First-principles data

Calculations on the neutral point defect V_Pt in tetragonal Fe3 Ni4 Pt1 in I4/mmm (32-atom host supercell, chemical potentials taken from the elemental phases) with r2SCAN yield a formation energy of 2.8 eV.

With HSE06, we obtain for a (110)-oriented surface of cubic Al1 Co1 Ir1 Mg1 in F-43m (4.2 Å thin film) (remark: doubtful: it includes the strain energy of another functional's geometry) a surface energy of 1.2 J/m2.